First-principles data

* GdO<sub>5</sub>Ti<sub>2</sub> (space group Pbam, no. 55), (101) slab, outermost layer Ti, subsurface GdO<sub>2</sub>, pattern: 2 of 2 that end so: r2SCAN+U surface energy 1.18 J/m²
* rock-salt lanthanum monosulfide (space group Fm-3m, no. 225), (100) slab, outermost layer LaS, subsurface LaS: r2SCAN+rVV10 surface energy 0.80 J/m²
* NbRh<sub>2</sub> (space group Cmmm, no. 65), (010) slab, outermost layer Rh, subsurface Nb: DFT-r2SCAN surface energy 2.69 J/m²
* scandium(III) selenide (Sc<sub>2</sub>Se<sub>3</sub>) (space group Fddd, no. 70), (001) slab, outermost layer ScSe<sub>2</sub>, subsurface Sc<sub>2</sub>Se<sub>2</sub>: DFT-r2SCAN surface energy 0.50 J/m²
* BWO (Bi<sub>2</sub>WO<sub>6</sub>) (space group C2/m, no. 12), (20-1) slab, outermost layer O, subsurface O and Bi: DFT-r2SCAN surface energy 0.54 J/m²
* O<sub>20</sub>Sn<sub>9</sub>Ti (space group C2/m, no. 12), (10-1) slab, outermost layer 5 O, subsurface TiSn<sub>9</sub>O<sub>10</sub>: DFT-r2SCAN surface energy 1.25 J/m²
* Cu<sub>4</sub>GdIn (space group F-43m, no. 216), (110) slab, outermost layer half a layer of Cu, subsurface GdCu<sub>2</sub>In: DFT-r2SCAN surface energy 1.51 J/m²
* hexagonal Li3P (space group P63/mmc), (10-11) surface, ending in Li over 2 Li: DFT-r2SCAN surface energy 0.72 J/m²
* Mg<sub>5</sub>Pd<sub>2</sub> (space group P6<sub>3</sub>/mmc, no. 194), (0001) slab, outermost layer half a layer of Mg, subsurface 3 Mg: DFT-r2SCAN surface energy 0.88 J/m²
* Al<sub>2</sub>AsCuSe<sub>2</sub> (space group I-4m2, no. 119), (001) slab, outermost layer half a layer of Cu, subsurface Se: DFT-r2SCAN surface energy 0.32 J/m²
* BiScSe<sub>3</sub> (space group P2<sub>1</sub>/m, no. 11), (10-2) slab, outermost layer Se, subsurface BiSe, Sc and Se: r2SCAN+rVV10 surface energy 0.45 J/m²
* Heusler AlCu<sub>2</sub>Hf, (100) slab, outermost layer half a layer of Cu, subsurface HfAl: DFT-r2SCAN surface energy 2.16 J/m²